First-principles data

r²SCAN+rVV10 run on LiBePdBr5 (Pm) finished: density = 4.33 g/cm³, energy above competing phases = 38 meV/atom, cohesive energy = 3.15 eV/atom
r2SCAN meta-GGA run on EuCoO3 (Imma) finished: density = 8.18 g/cm³, cohesive energy = 5.32 eV/atom
r2SCAN meta-GGA run on Li6BeO4 (Cmcm) finished: density = 2.20 g/cm³, energy above competing phases = 25 meV/atom, cohesive energy = 4.38 eV/atom
DFT (PBE) run on ZnGeTeO6 (P312, #149) finished: density = 5.90 g/cm³, energy above competing phases = -1 meV/atom, cohesive energy = 4.12 eV/atom